amorphous InGaZnO4 (cooled at 3 K/ps), H atom (neighbours Ga at 1.65 Å (which has 3 O), Zn at 1.71 Å (3 O); nearest O at 2.62 and 2.77 Å) at an O vacancy holding one H (charge +1; as H on metal; the missing O was bonded to 1 In, 1 Ga and 2 Zn; nearest metals Ga at 1.9 Å, Zn at 2.1 Å, Zn at 2.5 Å, In at 2.6 Å and Ga at 3.5 Å) by r²SCAN (remark: such values missed their lab check, which had only other elements; a learned potential made the glass) -> NQCC C_Q for ²H 0.075 MHz, electric field gradient asymmetry parameter 0.30
an O vacancy with added H near the interface of amorphous HfO2 on amorphous InGaZnO4, 0.0 Å into the amorphous HfO2 from interface 1 by r²SCAN (remark: one site in one model; includes a wider rearrangement of the stack; not checked against measurements) -> Eb(H) at constant q = +1 (vs. free H atom, Eb > 0 means bound) 4.87 eV
amorphous Al₂O₃ with 7.2 OH/nm², reaction SiCl4 → SiCl3* + Cl*, 1.11 nm² cell by rev-vdW-DF2//r2SCAN+rVV10 (remark: r2SCAN+rVV10 missed its lab check on barriers; a higher saddle may lie on the way; one patch of a glass that a learned potential made; other bonds change too; the slab has a lower form) -> ETS − E(separated reactants) -0.47 eV
SiF₄/α-cristobalite SiO₂(101), single-silanol density 4.9 nm⁻², coverage 0.61 per nm², intact by r2SCAN+rVV10 -> Bader net charge on the adsorbed molecule or its fragments -0.02 e, adsorbate-induced shift of the vacuum level 0.02 eV
H-covered Ge(110) surface, apart from the reacting sites, reaction PH3(g) → PH2* + H* (dissociative adsorption) at two bonded surface atoms (bare Ge and bare Ge), 1.36 nm² cell by HSE06-D3(BJ)//r2SCAN+rVV10 with a ωB97M-V cluster correction (remark: r2SCAN+rVV10 missed its lab check on barriers) -> Ea (relative to the adsorbed state) 1.17 eV, saddle-point energy relative to the separated reactants 0.27 eV, barrier for the reverse reaction 2.00 eV
the reaction cyclo[CH(O)CHCHCHCH]* → (Cp)* + O* on Ru(0001) by harmonic transition-state theory on r2SCAN+rVV10//rev-vdW-DF2 (remark: the same calculation in rev-vdW-DF2 missed its lab check on barriers) -> log10(k1/s⁻¹), forward step, T = 200 °C 10.5, log10(k1/s⁻¹), forward step, T = 300 °C 10.9, log10(k1/s⁻¹), forward step, T = 400 °C 11.2, log₁₀(k_−1/s⁻¹), reverse step, per site with θ = 1 for each reacting adsorbate, T = 300 °C -4.1
MoOCl₄ on Si(100)-(2×1) with each dimer atom capped by a single H, coverage 0.85 per nm², reacted: split into MoCl4 (on H) and O (on Si), 1 Mo-O bond opened by ωB97M-V//r2SCAN+rVV10 (remark: not checked against measurements; other products may be lower) -> energy of reactive adsorption from the gas phase, negative for exothermic adsorption -3.07 eV
phosphorus-doped 2H-MoS₂ (P63/mmc) at a doping level of 3.7×10²⁰ atoms/cm³ (1% S-site substitution), bulk layered crystal, periodic array of neutral dopants, at the undoped r2SCAN+rVV10 lattice, no spin-orbit coupling by r2SCAN on r2SCAN+rVV10 geometries (remark: not checked against measurements) -> valence-band shift ΔEv relative to the undoped crystal, aligned at the host cores 0.049 eV, band-unfolding weight of the VBM state 96 %, P share of the VB edge 2.0 %, conduction-band shift ΔEc relative to the undoped crystal, aligned at the host cores 0.013 eV, CBM spectral weight 99 %, CBM weight on P 0.1 %
freestanding AlN thin film with (0001) orientation and 6 cation layers derived from the wurtzite structure (P63mc), 2×2 cell, with 4 × (NH2⁻ added on the positive face and H⁺ added on the negative face) per 33 Å² cell by PBEsol on r2SCAN+rVV10 geometries (remark: not checked against measurements; unsure, as the film's gap is nearly or fully closed in r2SCAN+rVV10; sensitive to the arrangement of H) -> vacuum level of the positively polarized surface relative to the negatively polarized surface 2.42 eV
hexagonal ZnO [P6₃mc, no. 186], extrinsic stacking fault on (0001) by LDA on r2SCAN geometries (remark: not checked against measurements) -> fault energy per unit area 77.4 mJ/m²
hydroxylated β-Ga₂O₃(010) surface with 5.8 terminal and 5.8 bridging OH groups per nm², C atom (in C6H6N; bonded to H and 2 C; one of 5 alike) of the adsorbed product of the step OH* + aniline → NHPh* + H2O, coverage 0.73 per nm² by PBEsol ΔSCF on r2SCAN+rVV10 geometries (remark: its lab check passed, but had no case like this; the product may have lower forms) -> C 1s XPS binding energy referred to the vacuum level of the surface before adsorption and calibrated to a single measured peak 288.75 eV
gaseous TaS, name: tantalum monosulfide by B2GP-PLYP-D3(BJ)//ωB97X-D3(BJ) (remark: not checked against measurements; a ground state's spin is unsure) -> vertical ionisation energy (VIE) 7.47 eV, adiabatic ionization energy (AIE) 7.46 eV
isolated neutral Sc–Bi atom pair, lowest electronic state found, the interaction energy over the bare nuclei's repulsion by scalar-relativistic r2SCAN (remark: not checked against measurements; lacks spin-orbit coupling, which matters here) -> ratio of the interatomic potential to the unscreened nuclear Coulomb repulsion at 1.1 Å 0.00596, ratio of the interatomic potential to the unscreened nuclear Coulomb repulsion at 1.2 Å 0.00444, ratio of the interatomic potential to the unscreened nuclear Coulomb repulsion at 1.3 Å 0.00329, ratio of the interatomic potential to the unscreened nuclear Coulomb repulsion at 1.4 Å 0.00240, ratio of the interatomic potential to the unscreened nuclear Coulomb repulsion at 1.5 Å 0.00174, ratio of the interatomic potential to the unscreened nuclear Coulomb repulsion at 1.6 Å 0.00125
ferroelectric orthorhombic HfO₂, (V(O) + Hᵢ) complex, charge +1, at a 3-fold site of O, C1 symmetry, local vibrational mode: the highest of 3 by HSE06 at r2SCAN's lattice (remark: the H fills the vacancy) -> vibrational frequency in the harmonic approximation 1308 1/cm
amorphous Ga-Zn-O with Ga:Zn = 5:1, O atom (bonded to 3 Ga; 2.79 Å from the defect) at an O vacancy holding one H (charge +1; as H on metal; the missing O was bonded to 3 Ga; nearest metals Ga at 1.7 Å, Ga at 1.8 Å, Ga at 2.2 Å, Ga at 3.5 Å and Ga at 3.5 Å) by HSE06 on r2SCAN geometries (remark: such values missed their lab check; a learned potential made the glass) -> nuclear quadrupole coupling constant C_Q of ¹⁷O 5.13 MHz
HONO⁺ formation from gas-phase HNO₃ (e⁻ + HNO₃ → HONO⁺ + O + 2e⁻), parent molecule: nitric acid by r2SCAN-D4//ωB97X-D3(BJ) -> thermochemical onset at 0 K 14.07 eV
splitting of chemisorbed CH₃O into adsorbed CH₃ and an oxygen adatom on Al-terminated Al₃Ta(110) by harmonic transition-state theory on r2SCAN+rVV10//rev-vdW-DF2 (remark: the same calculation in rev-vdW-DF2 missed its lab check on barriers; a structure isn't fully relaxed) -> log10(k1/s⁻¹), forward step, T = 200 °C -1.2, log10(k1/s⁻¹), forward step, T = 300 °C 1.5, log10(k1/s⁻¹), forward step, T = 400 °C 3.4, log₁₀(k_−1/s⁻¹), reverse step, per site with θ = 1 for each reacting adsorbate, T = 300 °C -6.6
isolated neutral Ga–Sr atom pair, lowest electronic state found, relative to the separate atoms by scalar-relativistic LDA (remark: not checked against measurements) -> interatomic potential at 0.25 Å 11881.3 eV, interatomic potential at 0.3 Å 7624.9 eV, interatomic potential at 0.35 Å 5110.5 eV, interatomic potential at 0.4 Å 3568.3 eV, interatomic potential at 0.45 Å 2541.3 eV, interatomic potential at 0.5 Å 1860.7 eV
GaF3(01-12) at its fivefold site, reaction Ga* + 3 F* + CH3OH(g) → Ga vacancy + GaF2(OCH3)(g) + HF(g) at a top Ga atom (originally bonded to 5 F), 2.01 nm² cell by rev-vdW-DF2//r2SCAN+rVV10 (remark: r2SCAN+rVV10 missed its lab check on which materials etch) -> energy change of the overall reaction per etched atom 3.91 eV
amorphous In-Zn-O with In:Zn = 2:1, O atom (bonded to 3 In and 1 Zn at 2.01 to 2.23 Å), defect-free, quenched sample 1 by r²SCAN (remark: such values missed their lab check; a learned potential made the glass) -> nuclear quadrupole coupling constant C_Q of ¹⁷O -2.91 MHz, electric field gradient asymmetry parameter 0.44
amorphous InGaZnO_x (In/Ga/Zn molar ratio 10/1/1), In atom (bonded to 5 O at 2.02 to 2.26 Å), defect-free, quenched sample 4 by r2SCAN with semicore states (remark: such values missed their lab check, which had only other elements; a learned potential made the glass) -> quadrupole coupling constant C_Q of ¹¹⁵In -383 MHz
amorphous SiBCN (hydrogen content 8 at.%, cell composition Si₂₈B₂₄N₅₄C₈H₁₀), reaction B-C + H2 → B-H + H-C of one molecule with one B-C bond, at one 1.55 Å bond picked as typical, with the attacked B bonded to 2 N and 1 C, and the leaving C to 2 B and 2 Si at angles of 99°, 111° and 118° to the bond, with the molecule beside it, before it reacts by r2SCAN+rVV10 (remark: the glass is a bond-switching model) -> interatomic distance from the attacked B center to the leaving-group C 1.55 Å, B–H attack distance (target atom to the attacking atom of the molecule) 2.67 Å, distance of the transferred hydrogen from the incoming molecule's attacking hydrogen 0.75 Å, interatomic distance between the departing C and the migrating H 3.21 Å
an extra Pb atom in amorphous SiO2, mean over cells' lowest sites by HSE06 on r2SCAN geometries (remark: not checked against measurements; a learned potential made the glass) -> ε(2+/+) − Ev 3.43 eV, ε(+/0) − Ev 4.86 eV
reaction CH₃C(O)OOH + Si(GeH₃)₂(SiH₃)(SiH₂OH) → CH₃COOH + Si(GeH₃)₂(SiH₃)(OSiH₂OH) in aqueous solution, undissociated molecules at 1 mol/L in pure water, no explicit solvent by r2SCAN-D4/SMD//B3LYP-D4 (remark: checked against only a few measurements) -> ΔrG(25 °C) -482.8 kJ/mol